DFT results

Within r²SCAN+rVV10, monoclinic Tl<sub>2</sub>B<sub>2</sub>Se<sub>7</sub> in C2/c is found to have a square root of the a-axis mean-square displacement of Tl at 298 K of 0.208 Å, a √⟨u_b²⟩ of Tl at 298 K of 0.189 Å, a √⟨u_c²⟩ of Tl at 298 K of 0.177 Å, a square root of the a-axis mean-square displacement of B at 298 K of 0.146 Å, a √⟨u_b²⟩ of B at 298 K of 0.145 Å and a √⟨u_c²⟩ of B at 298 K of 0.145 Å.
Within r²SCAN, orthorhombic Ca<sub>2</sub>HfS<sub>4</sub> in Cmmm is found to have a square root of the a-axis mean-square displacement of S at 298 K of 0.091 Å, a √⟨u_b²⟩ of S at 298 K of 0.089 Å and a √⟨u_c²⟩ of S at 298 K of 0.085 Å.